Computed values

Formula & Symmetry & System & Theory & Remark & Closest lanthanum–phosphorus distance, charge state +1 [Å] & Displacement of La from the lattice site in charge state +1 [Å] & Closest lanthanum–phosphorus distance, charge state 0 [Å] & Displacement of La from the lattice site in charge state 0 [Å] \\
\hline
ordered Ga0.25Al0.75P & P-43m & point defect La_Ga, alloy with ordered site occupancies & DD-RSH-CAM & this charge state isn't settled & 2.72 & 0.54 & 2.75 & 0.10 \\